Simulation summary

compound & system & method & spin polarization near EF [%] & largest local magnetic moment (spin contribution) [μB] \\
\hline
TaVS2Se2 & two-dimensional crystal, constrained to the TaNbS2Se2 lattice & GGA-PBEsol & 17.09 & 1.020 \\